Simulation summary

compound; system; functional; remark; result
the reaction CH2CH2I* → C2H4* + I* on Ir(111); -; harmonic transition-state theory on r2SCAN+rVV10//rev-vdW-DF2; the same calculation in rev-vdW-DF2 missed its lab check on barriers; "log10(kf/s⁻¹) at 200 °C 13.0; log10(kf/s⁻¹) at 300 °C 13.1; log10(kf/s⁻¹) at 400 °C 13.1; log10 of the reverse rate coefficient in s⁻¹ per surface site at 300 °C, for unit coverages of the reacting species -0.9"
cyclo[CCH(O)CHCHCHCH]* + O* → cyclo[CCCH(O)CHCHCH]* + OH* on Rh(211); -; harmonic transition-state theory on optB88-vdW//rev-vdW-DF2; the same calculation in rev-vdW-DF2 missed its lab check on barriers; "log10(kf/s⁻¹) at 200 °C, per site at unit coverages 2.5; log10(kf/s⁻¹) at 300 °C, per site at unit coverages 4.4; log10(kf/s⁻¹) at 400 °C, per site at unit coverages 5.8; log10 of the reverse rate coefficient in s⁻¹ per surface site at 300 °C, for unit coverages of the reacting species 2.5"
the reaction Ru(Me-amd)2* → Ru(Me-amd)* + Me-amd* on Ru(10-15); Me-amd: N,N'-dimethylacetamidinate; harmonic transition-state theory on RPBE//rev-vdW-DF2; "the barrier may be too low, as DFT didn't follow the whole path; the barrier may be far too high, as the path may not begin at the reactant's lowest pose"; "log10(kf/s⁻¹) at 200 °C 12.6; log10(kf/s⁻¹) at 300 °C 12.7; log10(kf/s⁻¹) at 400 °C 12.8; log10 of the reverse rate coefficient in s⁻¹ per surface site at 300 °C, for unit coverages of the reacting species 4.5"
scission of surface-bound SiH(CH₃)₃ into surface-bound SiH(CH₃)₂ and CH₃ on Mo(110); -; harmonic transition-state theory on RPBE//rev-vdW-DF2; "it probably has a faster way to split; the reactant is unbound in this method, so this means little"; "log10(kf/s⁻¹) at 200 °C -0.9; log10(kf/s⁻¹) at 300 °C 1.2; log10(kf/s⁻¹) at 400 °C 2.6"
reaction Ni(iPr-amd)2* → Ni(iPr-amd)* + iPr-amd* on Si-terminated NiSi2(111); iPr-amd: N,N'-diisopropylacetamidinate; harmonic transition-state theory on optB88-vdW//rev-vdW-DF2; "the same calculation in rev-vdW-DF2 missed its lab check on barriers; the path may rise further; only an estimate, as no saddle converged"; "log10(kf/s⁻¹) at 200 °C -4.9; log10(kf/s⁻¹) at 300 °C -1.7; log10(kf/s⁻¹) at 400 °C 0.5; log10 of the reverse rate coefficient in s⁻¹ per surface site at 300 °C, for unit coverages of the reacting species -16.9; base-10 logarithm of the reactive sticking coefficient at 300 °C 0.0"
reaction Al(iPr-amd)(C2H5)* → Al(C2H5)* + iPr-amd* on Al-terminated θ-CuAl2(001); iPr-amd: N,N'-diisopropylacetamidinate; harmonic transition-state theory on RPBE//rev-vdW-DF2; DFT didn't follow the whole path; "log10(kf/s⁻¹) at 200 °C 4.3; log10(kf/s⁻¹) at 300 °C 6.0; log10(kf/s⁻¹) at 400 °C 7.2; log10 of the reverse rate coefficient in s⁻¹ per surface site at 300 °C, for unit coverages of the reacting species 0.3"
the reaction SiCH3* + H* → CH4* + Si* on Si-terminated tetragonal WSi2(112); -; harmonic transition-state theory on optB88-vdW//rev-vdW-DF2; the same calculation in rev-vdW-DF2 missed its lab check on barriers; "log10(kf/s⁻¹) at 200 °C, per site at unit coverages -11.3; log10(kf/s⁻¹) at 300 °C, per site at unit coverages -7.0; log10(kf/s⁻¹) at 400 °C, per site at unit coverages -3.9; log10 of the reverse rate coefficient in s⁻¹ per surface site at 300 °C, for unit coverages of the reacting species -5.3"
the reaction Mo(NH2)(HF)* → Mo(NH2)* + HF* on Mo/N-terminated β-Mo2N(001); -; harmonic transition-state theory on optB88-vdW//rev-vdW-DF2; "the same calculation in rev-vdW-DF2 missed its lab check on barriers; only an estimate, as no saddle converged"; "log10(kf/s⁻¹) at 200 °C 9.8; log10(kf/s⁻¹) at 300 °C 10.4; log10(kf/s⁻¹) at 400 °C 10.8; log10 of the reverse rate coefficient in s⁻¹ per surface site at 300 °C, for unit coverages of the reacting species 11.6"
the reaction Ti(CH3)Cl3* + H* → Ti(CH3)Cl2* + HCl* on Si-terminated C54-TiSi2(111); -; harmonic transition-state theory on optB88-vdW//rev-vdW-DF2; the same calculation in rev-vdW-DF2 missed its lab check on barriers; "log10(kf/s⁻¹) at 200 °C, per site at unit coverages -2.9; log10(kf/s⁻¹) at 300 °C, per site at unit coverages 0.0; log10(kf/s⁻¹) at 400 °C, per site at unit coverages 2.1"
reaction Mo(C6H6)2* → Mo(cyclo[CCHCHCHCHCH])(C6H6)* + H* on Si-terminated tetragonal MoSi2(112); -; harmonic transition-state theory on r2SCAN+rVV10//rev-vdW-DF2; "the same calculation in rev-vdW-DF2 missed its lab check on barriers; the barrier may be too low, as DFT didn't follow the whole path; no saddle, as the path falls straight to the products"; "log10(kf/s⁻¹) at 200 °C 9.8; log10(kf/s⁻¹) at 300 °C 10.3; log10(kf/s⁻¹) at 400 °C 10.6; log10 of the reverse rate coefficient in s⁻¹ per surface site at 300 °C, for unit coverages of the reacting species -11.3; base-10 logarithm of the reactive sticking coefficient at 300 °C 0.0"
Al–amidinate bond cleavage in Al(CH₃CH(CH₂)CH₃)(Me-amd)* yielding Al(CH₃CH(CH₂)CH₃)* + Me-amd* on NiAl(110) with Al/Ni termination; Me-amd: N,N'-dimethylacetamidinate; harmonic transition-state theory on optB88-vdW//rev-vdW-DF2; "the same calculation in rev-vdW-DF2 missed its lab check on barriers; the saddle has no imaginary mode on a rigid slab"; "log10(kf/s⁻¹) at 200 °C 4.3; log10(kf/s⁻¹) at 300 °C 5.6; log10(kf/s⁻¹) at 400 °C 6.5; log10 of the reverse rate coefficient in s⁻¹ per surface site at 300 °C, for unit coverages of the reacting species 10.1"
CHNH* dissociation into CH* and NH* on the N/Ti-terminated TiN(100) surface; -; harmonic transition-state theory on optB88-vdW//rev-vdW-DF2; the same calculation in rev-vdW-DF2 missed its lab check on barriers; "log10(kf/s⁻¹) at 200 °C -5.2; log10(kf/s⁻¹) at 300 °C -2.0; log10(kf/s⁻¹) at 400 °C 0.2; log10 of the reverse rate coefficient in s⁻¹ per surface site at 300 °C, for unit coverages of the reacting species 7.2"